Calculated properties

Ca5Zn4Ga (101) surface (space group P4/mmm, #123), film thickness 10.6 Å by LDA → electronic density of states near the Fermi level (within about 0.2 eV) 0.606 states/eV per atom
LaAg2Al2 (100) surface (space group I4/mmm, #139), film thickness 6.7 Å by SOGGA → electronic density of states near the Fermi level (within about 0.2 eV) 0.770 states/eV per atom